Calculated properties

Within hybrid DFT (HSE06), HfZrTi2N4 [Pmm2] is found to have an atomic volume of 10.5 Å^3/atom.
Within HSE12s+SOC, WZr3Ti2C3 [P3m1] is found to have an atomic volume of 14.9 Å^3/atom.